matlockite-type SrFI, atomically thin sheet, 1L | PBE+D3 | electron affinity: 2.12 eV
WMoS4 (space group Cm, No. 8), atomically thin sheet, layer count 2 | LDA (remark: doubtful) | electron affinity: 4.42 eV
tetragonal BaZn2As2 (101), 11.7 Å thin film | AM05 | electron affinity: 3.81 eV
ScSbSe2Te (space group R3m, No. 160), atomically thin sheet, layer count 2 | optB88-vdW (remark: doubtful) | electron affinity: 6.11 eV
SnGe3 (11-20) (space group R3m, No. 160), 12.7 Å film with H-terminated surfaces | RPBE | electron affinity: 4.05 eV
C (10-11) (space group R-3, No. 148), 7.1 Å film with H-terminated surfaces | r²SCAN | electron affinity: 0.68 eV
In3Al2As4Sb (11-20) (space group R3m, No. 160), 4.3 Å thin film | PBE | electron affinity: 3.66 eV
Al2B3P5 (010) (space group Cm, No. 8), 3.4 Å thin film | HSE06@PBE | electron affinity: 3.78 eV
CdHgZn2S4 (010) (space group Cm, No. 8), 3.9 Å thin film | r²SCAN | electron affinity: 3.59 eV
CuInO2 (space group P3m1), (11-20) surface, 3.5 Å film | PBE | electron affinity: 4.23 eV
β-Ga2Se3 (010), 11.7 Å thin film | PBE0@PBE | electron affinity: 3.43 eV
YSc2InN4 (100) (space group I4/mmm, No. 139), 9.3 Å thin film | r²SCAN | electron affinity: 2.41 eV